At the HSE06 hybrid DFT level, defect complex of an oxygen vacancy and an added hydrogen atom near the a-HfO2/a-In3GaZn2O8 heterointerface (2.0 Å into the amorphous HfO2 from interface 1) (remark: one site in one model; a lower structure may be missing; the passivant doesn't stay bonded at the defect; its depth differs with its charge; not checked against measurements) shows an E_bind (> 0 if bound) relative to interstitial H 5.6 Å into amorphous HfO2, E_F at VBM (a-In3GaZn2O8) of 0.20 eV, a H binding energy relative to interstitial H 5.6 Å into a-HfO2, positive if bound, E_F at midgap of a-In3GaZn2O8 of 0.20 eV and a binding energy versus interstitial H 5.6 Å into amorphous HfO2, positive if bound, n-type limit with E_F at the a-In3GaZn2O8 CBM of 0.20 eV.